[r2SCAN meta-GGA] In3PbBi in P21/m (remark: doubtful): average DOS within approximately ±0.2 eV of the Fermi level = 0.271 states/eV per atom